Within r²SCAN, rhombohedral CsLuTa₂O₇ (R3) is found to have a net magnetic moment of 0.00 μB per atom.
orthorhombic LuScO₃ (Pnma) was studied in r²SCAN, where its net magnetic moment equals 0.00 μB per atom.